Calculated properties

Q: What does r2SCAN give for AsGaIn2Sb2 [P3m1] (+1.5% biaxial strain in the (0001) plane)?
A: The εzz (z normal to the (0001) plane) is -0.789 %.

Task: estimate the r²SCAN+rVV10 result for STeTi [P-3m1] (-4.5% biaxial strain in the (0001) plane).
Answer: εzz (z normal to the (0001) plane) 2.729 %

Task: estimate the r2SCAN result for PbSi3Ge4 [R3m] (-1.5% biaxial strain in the (0001) plane).
Answer: εzz (z normal to the (0001) plane) 0.908 %

Q: What does r2SCAN give for AlGa2NP2 [P3m1] (+2% biaxial strain in the (0001) plane)?
A: The εzz (z normal to the (0001) plane) is -0.880 %.

Task: estimate the r2SCAN result for Ba3Nb2O9Sr [P-3m1] (+2.4% biaxial strain in the (0001) plane).
Answer: εzz (z normal to the (0001) plane) -2.873 %

Task: estimate the r²SCAN+rVV10 result for As2Sn2Te5 [P-3m1] (+1% biaxial strain in the (0001) plane).
Answer: εzz (z normal to the (0001) plane) -1.229 %

Q: What does HSE06 give for AlCdSbSe [R3m] (-3% biaxial strain in the (0001) plane)?
A: The εzz (z normal to the (0001) plane) is 1.929 %.

Task: estimate the r²SCAN+D3(BJ) result for SeTe2 [R3m] (-2% biaxial strain in the (0001) plane).
Answer: εzz (z normal to the (0001) plane) 1.563 %